First-principles data

## a free-standing (112) film of 8 cation layers cut from tetragonal (P42/nmc) HfO2, indexed on a 3.6 × 3.6 × 5.2 Å cell, with 4 H2O taken up on each face per 36 Å² cell
r2SCAN+rVV10 results
remark: not checked against measurements; it may have no barrier to the lower form; only metastable
average bond length of 3-fold coordinated surface O: 2.06 Å
mean Bader charge q_B of μ_3-O at the surface: -1.31 e
mean surface M–(μ_1-OH) distance: 2.01 Å
average Bader charge of surface OH bonded to 1 cation: -0.67 e
mean bond distance from surface OH to its 2 neighbouring cations: 2.16 Å
average net charge from Bader analysis of surface OH attached to 2 metal centers: -0.69 e

## substrate-free Hf0.5Zr0.5O2 film with a thickness of 8 cation layers, cut parallel to the (011) plane of the polar Pca21 crystal, polar c axis, layer-by-layer Hf/Zr ordering, 3 adsorbed NH3 per face per 37 Å² surface unit cell
r2SCAN+rVV10 results
remark: not checked against measurements
mean d(M–O_3c) at the P⁻ surface: 2.09 Å
mean atoms-in-molecules (AIM) charge per O atom bonded to 3 cations at the negative (P−) polar face: -1.30 e
average bond length of OH coordinated to 2 cations on the negatively polarized surface: 2.20 Å
mean Bader charge on OH bonded to 2 cations at the negative polar face: -0.72 e

## substrate-free ZrO2 film with a thickness of 8 cation layers, cut parallel to the (011) plane of the polar Pca21 crystal, polar axis c, with 1 × (O added as a peroxide) on each face per 38 Å² cell, faces named by its polarization as cut
r2SCAN+rVV10 results
remark: not checked against measurements; the film left that phase as it relaxed, and what it became depends on the search
average bond length of 3-fold coordinated O at the positive polar surface: 2.12 Å
mean Bader charge q_B of μ_3-O at the surface on the positive side of the polarization: -1.30 e
mean bond length of peroxide O bound to 2 cations (at the polarization's positive face): 2.22 Å
mean Bader charge of peroxide O bound to 2 cations (at the polarization's positive face): -0.69 e